First-principles data

SCAN run on ordered KTa0.5Nb0.5O3 [P4/mmm, no. 123] (remark: doubtful: it includes the strain energy of another functional's geometry) finished: formation energy = -2.83 eV per atom
TPSS run on ordered ZrS0.25Se1.75 [Pm, no. 6] (remark: doubtful: it includes the strain energy of another functional's geometry) finished: formation energy = -1.43 eV per atom